Calculated properties

gaseous GaH2(NEt2), name: (diethylamido)dihydridogallium / G0W0@ωB97X-D3(BJ)//ωB97X-D3(BJ) (remark: not checked against measurements) / binding energy of the occupied level numbered 8 from the HOMO, degenerate sets counted once 14.1 eV / binding energy of the occupied level numbered 9 from the HOMO, degenerate sets counted once 14.5 eV / binding energy of the occupied level numbered 10 from the HOMO, degenerate sets counted once 15.0 eV / binding energy of the occupied level numbered 11 from the HOMO, degenerate sets counted once 16.0 eV / binding energy of the occupied level numbered 12 from the HOMO, degenerate sets counted once 16.8 eV / binding energy of the occupied level numbered 13 from the HOMO, degenerate sets counted once 18.8 eV
gaseous SbH2(vinyl), name: dihydrido(vinyl)antimony / G0W0@ωB97X-D3(BJ)//ωB97X-D3(BJ) (remark: not checked against measurements) / binding energy of the occupied level numbered 8 from the HOMO, degenerate sets counted once 19.4 eV / binding energy of the occupied level numbered 9 from the HOMO, degenerate sets counted once 24.4 eV
gaseous Al(CF3)Cl2, name: dichloro(trifluoromethyl)aluminium / G0W0@ωB97X-D3(BJ)//ωB97X-D3(BJ) (remark: not checked against measurements) / binding energy of the occupied level numbered 8 from the HOMO, degenerate sets counted once 15.8 eV / binding energy of the occupied level numbered 9 from the HOMO, degenerate sets counted once 16.9 eV / binding energy of the occupied level numbered 10 from the HOMO, degenerate sets counted once 19.6 eV / binding energy of the occupied level numbered 11 from the HOMO, degenerate sets counted once 20.0 eV / binding energy of the occupied level numbered 12 from the HOMO, degenerate sets counted once 23.4 eV / binding energy of the occupied level numbered 13 from the HOMO, degenerate sets counted once 25.8 eV
gaseous SnCl2(NH3), name: amminedichlorotin / G0W0@ωB97X-D3(BJ)//ωB97X-D3(BJ) (remark: not checked against measurements) / binding energy of the occupied level numbered 8 from the HOMO, degenerate sets counted once 18.6 eV / binding energy of the occupied level numbered 9 from the HOMO, degenerate sets counted once 23.8 eV / binding energy of the occupied level numbered 10 from the HOMO, degenerate sets counted once 29.6 eV
gaseous In(NCO)3, name: tris(isocyanato)indium / G0W0@ωB97X-D3(BJ)//ωB97X-D3(BJ) (remark: not checked against measurements) / binding energy of the occupied level numbered 8 from the HOMO, degenerate sets counted once 18.8 eV / binding energy of the occupied level numbered 9 from the HOMO, degenerate sets counted once 26.5 eV / binding energy of the occupied level numbered 10 from the HOMO, degenerate sets counted once 29.1 eV / binding energy of the occupied level numbered 11 from the HOMO, degenerate sets counted once 34.2 eV
gaseous SnCl4(NCMe), name: (acetonitrile)tetrachlorotin / G0W0@ωB97X-D3(BJ)//ωB97X-D3(BJ) (remark: not checked against measurements) / binding energy of the occupied level numbered 8 from the HOMO, degenerate sets counted once 17.2 eV / binding energy of the occupied level numbered 9 from the HOMO, degenerate sets counted once 17.2 eV / binding energy of the occupied level numbered 10 from the HOMO, degenerate sets counted once 18.5 eV / binding energy of the occupied level numbered 11 from the HOMO, degenerate sets counted once 24.2 eV / binding energy of the occupied level numbered 12 from the HOMO, degenerate sets counted once 24.8 eV / binding energy of the occupied level numbered 13 from the HOMO, degenerate sets counted once 25.5 eV
gaseous GaH2(NEtMe), name: (ethylmethylamido)dihydridogallium / G0W0@ωB97X-D3(BJ)//ωB97X-D3(BJ) (remark: not checked against measurements) / binding energy of the occupied level numbered 8 from the HOMO, degenerate sets counted once 14.8 eV / binding energy of the occupied level numbered 9 from the HOMO, degenerate sets counted once 15.7 eV / binding energy of the occupied level numbered 10 from the HOMO, degenerate sets counted once 16.6 eV / binding energy of the occupied level numbered 11 from the HOMO, degenerate sets counted once 19.3 eV / binding energy of the occupied level numbered 12 from the HOMO, degenerate sets counted once 21.7 eV / binding energy of the occupied level numbered 13 from the HOMO, degenerate sets counted once 23.8 eV
gaseous GaH2(NH2), name: amidodihydridogallium / G0W0@ωB97X-D3(BJ)//ωB97X-D3(BJ) (remark: not checked against measurements) / binding energy of the occupied level numbered 8 from the HOMO, degenerate sets counted once 26.9 eV